Simulation summary

4H-carborundum, silicon on the carbon site complexed with the hydrogen interstitial (Si_C–H_i), 4H polytype, charge 0, spin 1/2, on the hexagonal site of C, about Cs symmetry, nucleus: C with 4 Si at 1.87 to 1.89 Å, 3.61 Å from the atom with the most spin by DD-PBE0 on HSE06 geometries (remark: this charge is never the stable one) -> isotropic ¹³C hyperfine coupling constant 40.0 MHz, axial component b of the carbon-13 hyperfine tensor (A∥ = a + 2b) 3.96 MHz, net spin within the atom's Voronoi cell 0.043 electrons